DFT results

r²SCAN gives tetragonal Zr4AlGe7 (I-4m2) a colour parameter L* of 79, a colour parameter a* of 0.00, a yellowness (b*) of 1 and a C*_ab of 1.